First-principles data

| Compound | Case | Theory | Remark | Nuclear quadrupole coupling constant C_Q of ⁷¹Ga [MHz] |
|---|---|---|---|---|
| a-GaZnO (Ga:Zn = 5:1) | Ga atom (bonded to 4 O; 3.91 Å from the defect) at interstitial H (charge -1; as H on metal; nearest metals Ga at 1.6 Å, Ga at 2.3 Å, Ga at 2.6 Å, Ga at 3.0 Å and Ga at 3.2 Å) | HSE06 on r2SCAN geometries | such values missed their lab check; a learned potential made the glass; usually not the lowest form at this charge | -21.4 |